First-principles data

## NiAl3 [Pnma], cementite-type structure, axes c < a < b, in tension along [001], other stresses relaxed
r²SCAN results
distance between the Ni-Al neighbours that the load stretches most (at 12.5% tensile strain): 3.160 Å
distance between the Ni-Al neighbours that the load stretches most (at 13.8% tensile strain): 3.221 Å
distance between the Ni-Al neighbours that the load stretches most (at 15% tensile strain): 3.284 Å
distance between the Ni-Al neighbours that the load stretches most (at 16.2% tensile strain): 3.353 Å
distance between the Ni-Al neighbours that the load stretches most (at 17.5% tensile strain): 3.416 Å